Formula & Space group & Case & Functional & Remark & Result \\
\hline
YAuAl & Pnma & r2SCAN structure, axes b < a < c & r²SCAN + Boltzmann transport with a constant mean free path & not checked against measurements & transverse orbital magnetoresistance Δρ/ρ at Bλ = 100 T nm (averaged over three axes) 2.3 %; transverse orbital magnetoresistance Δρ/ρ at Bλ = 1000 T nm (averaged over three axes) 51 %; relative resistivity change from orbital motion in a longitudinal magnetic field, averaged over three axes at Bℓ = 100 T nm 1.3 %; relative resistivity change from orbital motion in a longitudinal magnetic field, averaged over three axes at Bℓ = 1000 T nm 24 % \\
baddeleyite (zirconium(IV) oxide) & - & indium-for-zirconium substitution (InZr), at the chemical-potential limit giving the lowest formation energy, Δμ(In) = -2.98 eV, Δμ(Zr) = -9.04 eV (elemental references) & r²SCAN with HSE06 band edges & not checked against measurements & formation energy at the VBM for charge state -1 2.93 eV; formation energy (E_F = E_g/2) 0.32 eV \\
orthorhombic YNiGa₂ & Cmcm, orthorhombic & r2SCAN-optimized geometry with lattice parameters a < c < b & r²SCAN + Boltzmann transport with a constant mean free path & this method missed its lab check; so anisotropic that a polycrystal's value can lie far from the mean & ordinary low-field Hall coefficient R_H for B ∥ a at 295 K (negative for electrons) 0.191 ×10⁻¹⁰ m³/C; initial slope dρ_H/dB of the ordinary Hall resistivity for B ∥ b at 295 K (negative if electron-like) 4.50 ×10⁻¹⁰ m³/C; ordinary Hall resistivity per unit field ρ_H/B at 295 K for weak B along c (negative for electron-like conduction) 2.65 ×10⁻¹⁰ m³/C; directional mean of the ordinary Hall coefficient for ω_cτ ≪ 1 at 295 K (R_H < 0 for electrons) 2.44 ×10⁻¹⁰ m³/C \\
non-crystalline In–Ga–Zn oxide with [In]:[Ga]:[Zn] = 1:1:4 & - & Zn atom (bonded to 4 O; 3.03 Å from the defect) (the lower in coupling of 2 such) at interstitial H (charge -1; as H on metal; nearest metals Ga at 1.6 Å, Zn at 2.6 Å, Zn at 2.9 Å, Zn at 3.0 Å and Zn at 3.0 Å) & HSE06 on r²SCAN geometries & such values missed their lab check; a learned potential made the glass; usually not the lowest form at this charge & ⁶⁷Zn quadrupolar coupling constant C_Q -19.1 MHz \\
hydroxyl-covered monoclinic HfO₂(-111) with OH densities of 2.3 nm⁻² (terminal) and 2.3 nm⁻² (bridging) & - & surface Hf atom (bonded to 6 O, and to C of the adsorbate; 1.5 Å below the adsorbate-free surface's top heavy atom; one of 2 alike) beside intact adsorbed MgCp2, adsorbed at a surface density of 0.76 × 10¹⁴ per cm² & PBEsol ΔSCF on r²SCAN+rVV10 geometries & its lab check passed, but had no case like this; partly dissociated, with a bond stretched by over 18%; less sure for a transition metal in a compound & Hf 4f7/2 binding energy shift relative to the substrate peak 0.02 eV \\
amorphous Al2O3 with 7.2 OH per nm² & - & reaction [C5H9O2]* + MoO2Cl2 → Cl* + [C5H9O2]MoO2Cl at a full inhibitor layer of pivalic acid (bound by tBuCOOH + OH* → C5H9O2* + H2O; 3.6 per nm²), less one molecule per cell,, 1.11 nm² cell & HSE06-D3(BJ)//r²SCAN+rVV10 & not checked against measurements; one patch of a glass that a learned potential made; the slab has a lower form & ΔE_rxn (separated reactants → separated products) 1.18 eV \\
gas-phase reaction HfCp2Cl2 + Si(O)(OSiH3)2 → Hf(OSi(OSiH3)2(cyclo[CHCHCHCHCH]))CpCl2 & - & second reactant: a molecular model of a silanone, which is an Si=O; surface modeled: silica & transition-state theory with Eckart tunneling on ωB97M-V//ωB97X-D3(BJ) & not checked against measurements & common logarithm of the limiting high-pressure reaction probability per collision at 100 °C -14.1; common logarithm of the limiting high-pressure reaction probability per collision at 200 °C -12.6; common logarithm of the limiting high-pressure reaction probability per collision at 300 °C -11.6; common logarithm of the limiting high-pressure reaction probability per collision at 400 °C -10.9 \\
tetragonal (P42/nmc) Hf₀.₅Zr₀.₅O₂:Sc with Sc at a cation-site fraction of 6.25% and compensating V_O at an O-site fraction of 1.56% & - & coherent with the (111) plane of the polar phase at -2% biaxial strain, in its own most stable orientation, one SQS supercell (Hf₁₅Zr₁₅Sc₂O₆₃) & r²SCAN+rVV10 & not checked against measurements; the tetragonal cell is distorted, and is tetragonal only on average & direction-averaged optical permittivity 4.84 \\
HF-induced Ga–O cleavage of Ga(OH)₂(H₂O)–OSn(OH)₃ in the aqueous phase (cluster representing an oxide of In, Ga, Zn or Sn, such as IGZO or ITO) & - & extra explicit waters: 3, etchant: 1 M, path: new group binds to the metal first & ωB97M-V/SMD//B3LYP-D4 & this method missed its lab check; the metal has fewer neighbors than in many solids, so may react far more easily than its film; the metal may hold too few waters; ωB97M-V's barriers on metals are below measured ones; forms with a further bridge, which can be much lower, were left out & electronic part (gas phase) of the Gibbs activation barrier at 25 °C 23.6 kJ/mol; solvation contribution to the Gibbs free energy of activation (implicit solvent, 25 °C) 13.2 kJ/mol; zero-point energy contribution to the Gibbs free energy of activation at 25 °C 3.2 kJ/mol; thermal enthalpy term ΔH‡_therm of the Gibbs energy of activation at 25 °C -6.3 kJ/mol; entropic barrier −TΔS‡ at 25 °C 14.1 kJ/mol \\
CH₃C(O)CHCHCHC(a) → CH₃C(O)CHCCHC(a) + H(a) on the Ru(0001) facet & - & - & optB88-vdW//rev-vdW-DF2 & the same calculation in rev-vdW-DF2 missed its lab check & reaction barrier measured from the adsorbed reactant 0.40 eV \\
the reaction hfac* + H2O* → Hhfac* + OH* on Rh(211) & - & Hhfac: hexafluoroacetylacetone (enol), hfac: hexafluoroacetylacetonate & harmonic transition-state theory on rev-vdW-DF2 & this method missed its lab check on barriers & lg(k_f/s⁻¹) at 200 °C, site-normalised, unit coverages 7.9; lg(k_f/s⁻¹) at 300 °C, site-normalised, unit coverages 8.4; lg(k_f/s⁻¹) at 400 °C, site-normalised, unit coverages 8.8; log10(k_rev/s⁻¹) at 300 °C, per site at unit coverages 7.1 \\
gaseous HfBr & - & name: hafnium monobromide & B2GP-PLYP-D3(BJ)//ωB97X-D3(BJ) & not checked against measurements; spin-contaminated & vertical electron affinity (VEA) 0.48 eV; EA_adiab 0.58 eV; vertical detachment energy (VDE) of the anion 0.69 eV \\